Simulation summary

clean Ir(111) surface, surface Ir atom (bonded to 9 Ir, and to Cl of the adsorbate; level with the adsorbate-free surface's top heavy atom; one of 6 alike) beside the adsorbed product of the step WCl4* → WCl3* + Cl* (earlier: WCl5 dissociates at its bond to Cl), 0.98 nm⁻² coverage | r2SCAN on r2SCAN+rVV10 geometries (remark: the product may have lower forms) | ground-state partial charge on Ir from Bader analysis: 0.06 e | Bader charge on Ir in the core-hole state, including the charge of the hole: -0.10 e